Fe3Nb4Si5 in Amm2 was studied in r2SCAN, where its ΔEf equals -0.52 eV/atom. ReCePO in P4/nmm was studied in r2SCAN, where its ΔEf equals -1.96 eV/atom. Sn4Cu9La in I4/mcm was studied in r2SCAN, where its ΔEf equals -0.19 eV/atom. CsRh(SO4)2 in P-3 was studied in r2SCAN, where its ΔEf equals -1.50 eV/atom. C15H15NSe2 in P-1 was studied in r2SCAN+rVV10, where its ΔEf equals 0.01 eV/atom. Zn6LaBa2 in P6/mmm was studied in r2SCAN, where its ΔEf equals -0.21 eV/atom. Al2Rh3Mn in P4/mmm was studied in r2SCAN, where its ΔEf equals -0.96 eV/atom. AuAgTa in P4/nmm was studied in r2SCAN, where its ΔEf equals -0.10 eV/atom.